DFT results

## AlN in P6_3mc, ordered alloy with Zn on 1 of 8 Al sites, wurtzite structure, neutral Al7ZnN8 cell of symmetry P3m1, in tension along [0001], other stresses relaxed
PBEsol results
remark: not checked against measurements; earlier instabilities weren't tested
ideal tensile strength (first peak of the true stress): 39.6 GPa
engineering tensile strain at the peak stress: 16.2 %
change in the ideal tensile strength from the pure host's: -3.6 %

## InP in F-43m, under a constant hydrostatic pressure of 4 GPa, in tension along [111], other stresses relaxed, stress and strain counted from the hydrostatic state
r2SCAN results
remark: not checked against measurements; in r2SCAN an instability sets in before the peak
ideal tensile strength (first peak of the true stress): 17.6 GPa
engineering tensile strain at the peak stress: 20 %

## Si in Fd-3m, ordered alloy with In on 1 of 16 Si sites, neutral Si15In cell of symmetry F-43m, in tension along [111], other stresses relaxed
r2SCAN results
remark: not checked against measurements; earlier instabilities weren't tested
ideal tensile strength (first peak of the true stress): 18.1 GPa
engineering tensile strain at the peak stress: 17.5 %
change in the ideal tensile strength from the pure host's: -15.4 %

## Σ = 5 (310) symmetric tilt boundary about [001] in fcc copper decorated with substitutional lead, one Pb atom per 0.20 nm² of boundary, pulled along its normal at 0 K with the lateral lattice held, 40-site bicrystal 3.6 Å across at its narrowest with boundaries 12 Å apart
RPBE results
remark: not checked against measurements; usually a few % past an instability
ideal tensile strength (the highest normal stress): 9.0 GPa

## GaAs in F-43m, ordered alloy with Ge on 1 of 8 Ga sites, neutral Ga7GeAs8 cell of symmetry F-43m, in tension along [111], other stresses relaxed
PBEsol results
remark: not checked against measurements; earlier instabilities weren't tested
ideal tensile strength (first peak of the true stress): 11.7 GPa
engineering tensile strain at the peak stress: 17.5 %
change in the ideal tensile strength from the pure host's: -9.2 %